{"compound": "CdHgS2", "space_group": "P4/mmm", "method": "HSE03", "density of electronic states g(E) within roughly 0.2 eV on either side of the Fermi level [states/eV per atom]": 0.177, "average Fermi velocity [10⁵ m/s]": 5.096}